crystal & symmetry & system & functional & remark & result & measured \\
\hline
Magnéli phase Ti$_8$O$_{15}$ & - & N-for-O substitution (site 14 of 15), 1 in every 30 substituted & DFT-LDA & - & D(E) averaged from about 0.4 eV below to about 0.4 eV above E$_F$ 0.470 states/eV per atom; total magnetization of the cell 0.003 μ_B; maximum site-projected spin moment 0.001 μ_B & - \\
Nb-Ir-Co compound Nb$_2$Ir$_3$Co$_3$ & Amm2 & - & r2SCAN meta-GGA & - & lattice parameter along the a axis 4.316 Å; length of lattice vector b 5.431 Å; c lattice constant 9.408 Å; mass per unit volume 14.14 g cm⁻³; average nearest-neighbor distance ⟨d$_{NN}$⟩ 2.652 Å; average distance between Nb and its 12 nearest neighbours 2.704 Å & - \\
Pb$_4$STe$_3$ & C2/m & (100) surface, 21.8 Å slab & DFT-LDA & - & E$_{vac}$ − E$_{VBM}$ 5.18 eV & - \\
rubidium arsenide Rb$_3$As$_2$ & C2/c & (110) surface, 6.3 Å slab & HSE06 hybrid DFT & doubtful: it includes the strain energy of another functional's geometry & E$_{surf}$ 0.09 J m⁻² & - \\
LaYAuZn & F-43m & neutral Au-on-Zn antisite, 32-atom cell & r2SCAN meta-GGA & - & mean outward relaxation of the nearest neighbours around the defect -0.025 Å; largest displacement of a host atom 0.100 Å & - \\
Cu-Pt-Zn compound Cu$_3$PtZn & C2/c & - & r2SCAN meta-GGA & - & lattice parameter along the a axis 4.541 Å; length of lattice vector b 13.11 Å; c lattice constant 4.555 Å; mass per unit volume 11.80 g cm⁻³; average nearest-neighbor distance ⟨d$_{NN}$⟩ 2.582 Å; lattice angle β of the conventional cell 110.5 deg & - \\
Ni-Mn-Ga compound Ni$_2$MnGa & I4/mmm & - & r2SCAN meta-GGA & - & D(E) averaged from about 0.2 eV below to about 0.2 eV above E$_F$ 0.378 states/eV per atom; mean magnitude of the group velocity on the Fermi surface 6.281 10⁵ m/s; DOS spin polarization near E$_F$ 0.72 %; maximum site-projected spin moment 3.592 μ_B & Ni2MnGa (L2_1, Fm-3m): ordered moment = 2.74 μB (for Mn, extrapolated to 0 K, polarised neutron scattering) \\
iron aluminum silicide Fe$_6$AlSi$_5$ & Immm & (001) surface, 17.5 Å slab & DFT (PBEsol) & - & average nearest-neighbor distance ⟨d$_{NN}$⟩ 2.361 Å; film thickness (nucleus to nucleus) 15.78 Å; minimum atomic pair distance r$_{min}$ 2.342 Å & - \\
calcium palladium antimonide CaPd$_2$Sb & Pnma & (110) surface, 7.8 Å slab & r2SCAN meta-GGA & - & E$_{surf}$ 0.95 J m⁻² & - \\
Sc-Pt-Sn compound Sc$_6$PtSn$_2$ & P31m & Ga-for-Sn substitution, 1 in every 12 substituted & PET-OMat-S (machine-learned potential) & - & substitution energy E$_{sub}$ 0.40 eV & - \\
LaPtSbO$_6$ & P312 & (11$\bar{2}$0) surface, 5.3 Å slab & DFT (PBEsol) & - & E$_{vac}$ − E$_{VBM}$ 6.19 eV & - \\
Ga$_3$AlBAs$_5$ & Cm & (010) surface, 3.9 Å slab & PBEsol+D3(BJ) & - & electron affinity (EA) 3.64 eV & - \\
SnGeSe$_4$ & P$\bar{4}$2c & - & BEEF-vdW & - & electron band mass 0.18 m_0 & - \\
Nb-Cr-Mn-Ru compound Nb$_2$CrMn$_3$Ru$_6$ & C2/m & - & DFT (PBEsol) & - & average distance between Nb and its 8 nearest neighbours 2.627 Å; average distance between Cr and its 8 nearest neighbours 2.601 Å & - \\
niobium boride Nb$_3$B$_2$ & P4/mbm & Zn-for-Nb substitution (12-fold site), 1 in every 18 substituted & r2SCAN meta-GGA & - & lattice parameter along the a axis 6.183 Å; c lattice constant 3.290 Å; average of the 12 shortest interatomic distances from the doping site 2.724 Å; ΔV$_{atom}$/V$_{atom}$ -0.930 % & - \\
yttrium silver sulfide YAgS$_2$ & P2$_1$2$_1$2$_1$ & Zr-for-Y substitution, doped with 25% zirconium & HSEsol & - & computed maximum bandgap in the neighbourhood of the Fermi energy 1.334 eV; computed ε(lowest unoccupied) − ε(highest occupied) 0.000 eV & - \\